Computed values

rhombohedral ordered GaP0.6As0.4 [R3m]
functional: DFT-LDA
formation energy per atom: -0.37 eV per atom